chlorine loss from adsorbed Si2Cl6 (Si2Cl6* → SiCl2SiCl3* + Cl*) on the Si-terminated C54-TiSi2(111) slab carrying 3.7 preadsorbed N(CH3)2/nm², A = 1.36 nm² by harmonic transition-state theory on RPBE//rev-vdW-DF2 (remark: the barrier may be too low, as DFT didn't follow the whole path; may be too fast, as any rise to the separated fragments isn't counted; the reactant is unbound in this method, so this means little) → log10 of the rate constant of the forward reaction in s⁻¹ at 200 °C 2.7, log10 of the rate constant of the forward reaction in s⁻¹ at 300 °C 4.6, log10 of the rate constant of the forward reaction in s⁻¹ at 400 °C 5.9
in-plane Pd diffusion at the Rh(111)/TiN(111) coincidence interface (Ti-terminated TiN), periodic interface cell with 16:13 surface cells, 13.9° between the lattices, TiN strain -0.4% × -0.4% by RPBE (remark: the same calculation in r2SCAN missed its lab check; an idealized interface) → relative energy of substitutional Pd, referenced to the most stable Pd state there 0.00 eV
Ir(CO)3 adsorbed on Ir(111) precovered with 6.2 CH3C per nm², 1.61 nm² cell by rev-vdW-DF2 (remark: this method missed its lab check on clean surfaces) → ΔE_form (ref. Ir(s), CH4(g), H2O(g), H2(g)) 4.47 eV
hexagonal lanthanum oxide, Bi substituting for La (BiLa), total magnetic moment 1 μB for q = +1 and 0 μB for q = 0 by r2SCAN meta-GGA (remark: one charge is never the lowest (negative U); the host also self-traps holes; from an extrapolated curve; such barriers missed their lab check, and real ones can be far lower) → classical barrier for hole capture at charge state 0 (configuration-coordinate diagram) 0.03 eV, hole capture barrier from Marcus theory (initial charge state 0) 0.04 eV